Crystal & System & Functional & Remark & ΔE$_{B}$(Ga 2p) with respect to the pristine-film Ga average [eV] \\
\hline
a-InGaZnO$_{4}$ (cooling rate 270 K/ps) & Ga atom (neighbours O at 1.86, 1.89, 1.89 and 1.92 Å; H at 1.80 Å; nearest metal Zn at 2.97 Å; 1.8 Å from the defect) at interstitial H (charge -1; as H on metal; nearest metals Ga at 1.8 Å, Zn at 1.8 Å, Zn at 2.0 Å, Ga at 2.7 Å and In at 3.5 Å) & r²SCAN ΔSCF & not checked against measurements; a learned potential made the glass; usually not the lowest form at this charge; without the cell's charged background, about 0.2 eV higher per unit of positive charge & -0.29 \\